Calculated properties

crystal  symmetry  case  theory  result
Si<sub>3</sub>N<sub>4</sub>  -  N PKA, β-Si<sub>3</sub>N<sub>4</sub> structure, PKA off the threefold axes with 3 Si neighbors, 182-atom supercell, 0 K, recoil direction ~3° from [-1010] and 55° from the direction to a bonded neighbor, impact parameter 0.5 Å with the N atom 4.1 Å ahead, single trajectory, PKA energy 17.2 eV  r²SCAN molecular dynamics  PKA kinetic energy at t = 2.96 fs 15.38 eV; PKA kinetic energy at t = 3.73 fs 14.51 eV; PKA kinetic energy at t = 5.35 fs 12.79 eV; PKA kinetic energy at t = 7.97 fs 10.64 eV; PKA kinetic energy at t = 11.92 fs 7.44 eV; PKA kinetic energy at t = 18.21 fs 4.01 eV
SiC  P6<sub>3</sub>mc  Si PKA, polytype 4H, site: one of the inequivalent positions, coordination: 4 C, cell: 192 atoms at 0 K, recoil direction: [0.83 -1 0.17 -0.06], angle to bonded-neighbor direction: 51°, impact parameter: 0.6 Å to C lying 3.6 Å ahead, recoil energy: 51.4 eV, one run  r²SCAN molecular dynamics  PKA kinetic energy at t = 3.6 fs 46.87 eV; PKA kinetic energy at t = 4.82 fs 44.46 eV; PKA kinetic energy at t = 7.34 fs 39.89 eV; PKA kinetic energy at t = 11.4 fs 28.51 eV; PKA kinetic energy at t = 16.18 fs 8.89 eV; PKA kinetic energy at t = 24.53 fs 1.32 eV
AlN  P6<sub>3</sub>mc  N PKA, wurtzite, PKA bonded to 4 Al, 192-atom supercell at 0 K, recoil direction [-0.37 1 -0.63 0.32], 20° from the direction to a bonded neighbor, impact parameter 0.7 Å with the Al atom 1.8 Å ahead, single trajectory at a PKA energy of 39.1 eV  r²SCAN molecular dynamics  PKA kinetic energy at t = 292.74 fs 0.03 eV
C  Fd-3m  C PKA, PKA bonded to 4 C, 184-atom supercell, T = 0 K, recoil about 3° off [111] and 3° from the direction to a bonded neighbor, impact parameter 0.1 Å with the C atom 1.5 Å ahead, single trajectory at a PKA energy of 35.7 eV  r²SCAN molecular dynamics  PKA kinetic energy at t = 23.73 fs 1.91 eV; PKA kinetic energy at t = 35.57 fs 1.25 eV; PKA kinetic energy at t = 54.54 fs 0.26 eV; PKA kinetic energy at t = 81.93 fs 0.27 eV; PKA kinetic energy at t = 121.56 fs 0.04 eV